Simulation summary

## Ni3 Si1 (Pm-3m), L1_2 structure, uniaxial tension along [110], all other stress components relaxed
RPBE results
remark: not checked against measurements; in r2SCAN an instability sets in before the peak
engineering strain at the peak of the tensile stress–strain curve: 10 %

## N1 Zr1 (Fm-3m), under [210] uniaxial tensile stress
RPBE results
remark: not checked against measurements
engineering strain at the peak of the tensile stress–strain curve: 15 %

## C1 V1 (Fm-3m), under [111] uniaxial tensile stress
RPBE results
remark: not checked against measurements; in r2SCAN an instability sets in before the peak
engineering strain at the peak of the tensile stress–strain curve: 35 %

## Al1 N1 Ti2 (P63/mmc), MAX phase, tensile loading along [0001] under uniaxial-stress conditions
RPBE results
remark: not checked against measurements
engineering strain at the peak of the tensile stress–strain curve: 20 %